PBEsol ΔSCF on r2SCAN geometries predicts that an oxygen divacancy in InGaZnO$_4$ (indium gallium zinc oxide) (P2/m, no. 10) (Ga and Zn ordered in rows, charge +2, on the O site with 1 Zn at 1.98 Å and 3 In at 2.15 to 2.17 Å, atom: Zn with 4 O at 1.89 to 2.09 Å, 2.2 Å from the defect) (remark: such values missed their lab check, which had only other elements) has a ΔBE(Zn 2p) vs. defect-free bulk of 0.86 eV.
LAK ΔSCF on r2SCAN geometries gives a metal with a share of the trapped electrons at an O vacancy (charge 0) in amorphous Ga-Zn-O with Ga:Zn = 1:5 (remark: not checked against measurements; a learned potential made the glass) a shift in Zn 2p core-electron binding energy (ΔCEBE) from the Zn average of the film without defects, maximum of 10 zinc sites of 0.64 eV, a Zn 2p ΔBE spread (1σ over the 10 selected sites that are Zn) of 0.38 eV, a Zn 2p BE shift vs. the defect-free film's Zn mean (average of the 3 sites with 2 O as bonded neighbors) of 0.63 eV and a Zn 2p BE shift vs. the defect-free film's Zn mean (average of the 7 sites with 3 O as bonded neighbors) of 0.13 eV.
LAK ΔSCF on r2SCAN geometries gives a Zn atom (neighbours O at 1.89, 1.96 and 1.99 Å; H at 1.76 Å; nearest metal Zn at 2.86 Å; 1.76 Å from the defect) at an O vacancy holding one H (charge +1; as H on metal; the missing O was bonded to 1 In and 2 Zn; nearest metals Zn at 1.9 Å, In at 2.0 Å, Zn at 2.0 Å, In at 3.2 Å and Zn at 3.3 Å) in amorphous In-Zn-O with In:Zn = 1:2 (remark: not checked against measurements; a learned potential made the glass; without the cell's charged background, about 0.2 eV higher per unit of positive charge) a Zn 2p core-level binding energy shift relative to the Zn average in the defect-free film of 0.26 eV.
HSE06 ΔSCF on r2SCAN geometries gives a random atom in amorphous In-Zn-O with In:Zn = 5:1 (undefected) (remark: not checked against measurements; a learned potential made the glass) a lowest of 4 site-resolved zinc 2p binding-energy shifts, with the zinc mean in the defect-free film taken as zero of -0.32 eV, a Zn 2p chemical shift with respect to the average Zn 2p binding energy in the defect-free film, highest of 4 sites of 0.20 eV and a dispersion (1 s.d.) of zinc 2p core-level shifts among 4 sites of 0.24 eV.
HSE06 ΔSCF gives a Zn atom (bonded to 5 O at 1.96 to 2.17 Å; 4.5 Å into the amorphous InGaZnO4 from the interface) in a stack of amorphous InGaZnO$_4$ capped with amorphous HfO$_2$ (remark: atoms' shifts narrowly missed their lab check; one small model of the interface) an E$_B$ − ⟨E$_B$⟩ for Zn 2p (average taken inside the amorphous InGaZnO$_4$) of -0.48 eV.
HSE06 ΔSCF on r2SCAN geometries predicts that a Zn atom (neighbours O at 1.91, 1.95, 1.96 and 2.07 Å; nearest metal Zn at 2.96 Å) in amorphous In-Ga-Zn oxide (In:Ga:Zn = 2:2:1) (defect-free, quenched sample 8) (remark: not checked against measurements; a learned potential made the glass) has a Zn 2p core-level binding energy shift relative to the Zn average in the defect-free film of 0.08 eV.
HSE06 ΔSCF on r2SCAN geometries gives a Zn atom (with a share of the trapped electrons; neighbours O at 1.95, 2.03 and 2.06 Å; nearest metal Ga at 2.42 Å; 1.85 Å from the defect) at an O vacancy (charge 0; the missing O was bonded to 1 In, 1 Ga and 2 Zn; nearest metals Ga at 1.8 Å, Zn at 1.9 Å, Zn at 2.4 Å, In at 2.5 Å and In at 3.4 Å) in amorphous oxide with a metal composition of In:Ga:Zn = 3:1:2 (remark: not checked against measurements; a learned potential made the glass) a Zn 2p core-level binding energy shift relative to the Zn average in the defect-free film of -0.09 eV.
r2SCAN ΔSCF gives a Zn atom (neighbours O at 1.96, 1.97, 2.01 and 2.05 Å; nearest metal Ga at 2.91 Å; 2.12 Å from the defect) at an O vacancy (charge +2; the missing O was bonded to 2 In and 2 Zn; nearest metals Zn at 1.8 Å, Zn at 2.1 Å, In at 2.3 Å, In at 2.7 Å and Ga at 3.3 Å) in amorphous In-Ga-Zn oxide (In:Ga:Zn = 2:1:1) (remark: not checked against measurements; a learned potential made the glass; includes a lasting rearrangement of the glass; without the cell's charged background, about 0.2 eV higher per unit of positive charge) a Zn 2p core-level binding energy shift relative to the Zn average in the defect-free film of 0.21 eV.
HSE06 ΔSCF on r2SCAN geometries predicts that a Zn atom (neighbours O at 2.00, 2.02 and 2.03 Å; H at 1.64 Å; nearest metal Zn at 3.08 Å; 1.64 Å from the defect) at interstitial H (charge -1; as H on metal; nearest metals Zn at 1.6 Å, Zn at 1.8 Å, In at 2.9 Å, Zn at 3.0 Å and In at 3.3 Å) in amorphous oxide with a metal composition of In:Ga:Zn = 1:1:4 (remark: not checked against measurements; a learned potential made the glass; usually not the lowest form at this charge; without the cell's charged background, about 0.2 eV higher per unit of positive charge) has a Zn 2p core-level binding energy shift relative to the Zn average in the defect-free film of 0.31 eV.
HSE06 ΔSCF on r2SCAN geometries predicts that a Zn atom (neighbours O at 1.97, 2.02 and 2.07 Å; H at 1.66 Å; nearest metal Zn at 2.60 Å; 1.66 Å from the defect) at interstitial H (charge -1; as H on metal; nearest metals Zn at 1.7 Å, Zn at 1.7 Å, Zn at 2.9 Å, In at 2.9 Å and Zn at 3.1 Å) in amorphous In-Zn-O with In:Zn = 1:3 (remark: not checked against measurements; a learned potential made the glass; usually not the lowest form at this charge; without the cell's charged background, about 0.2 eV higher per unit of positive charge) has a Zn 2p core-level binding energy shift relative to the Zn average in the defect-free film of 0.27 eV.
LAK ΔSCF on r2SCAN geometries predicts that a Zn atom (neighbours O at 1.93, 1.94 and 1.99 Å; H at 1.72 and 1.90 Å; nearest metal Ga at 2.91 Å; 1.72 Å from the defect) at an O vacancy holding two H (charge 0; as two H on metals; the missing O was bonded to 2 In and 2 Zn; nearest metals Zn at 1.8 Å, In at 2.2 Å, In at 2.4 Å, Zn at 3.0 Å and Ga at 3.4 Å) in amorphous In-Ga-Zn oxide (In:Ga:Zn = 1:1:2) (remark: not checked against measurements; a learned potential made the glass) has a Zn 2p core-level binding energy shift relative to the Zn average in the defect-free film of -0.67 eV.
LAK ΔSCF on r2SCAN geometries predicts that a Zn atom (neighbours O at 1.83, 1.84 and 2.04 Å; nearest metal In at 2.90 Å; 2.4 Å from the defect) at an O vacancy (charge +2; the missing O was bonded to 1 Ga and 2 Zn; nearest metals Zn at 2.4 Å, Zn at 2.5 Å, Ga at 2.7 Å, In at 2.9 Å and Ga at 3.4 Å) in amorphous oxide with a metal composition of In:Ga:Zn = 5:1:3 (remark: not checked against measurements; a learned potential made the glass; without the cell's charged background, about 0.2 eV higher per unit of positive charge) has a Zn 2p core-level binding energy shift relative to the Zn average in the defect-free film of 0.87 eV.